Simulation summary

We ran r2SCAN on Fe on Zn's site in ZnTe in F-43m (neutral, 4 unpaired electrons) and found that its Fe-Te bond length (4 nearest Te atoms) is 2.64 angstrom and its spring constant along the Fe–Te axis for each of the 4 nearest Te atoms is 4.1 eV/Å².